Simulation summary

Compound; Case; Method; Wiberg bond index between Cd and the ring N of the ligand; Smallest Wiberg bond order among the Cd–OH2 bonds; Highest Wiberg bond index (WBI) between Cd and a coordinated water molecule
[Cd(C2H2N3)(H2O)5]⁺ dissolved in water; "octahedral, singlet, ligand bound by 1 ring N; ligand, in any protonation state: 1,2,4-triazole"; ωB97M-V/SMD//B3LYP-D4 with no outer waters; 0.21; 0.08; 0.11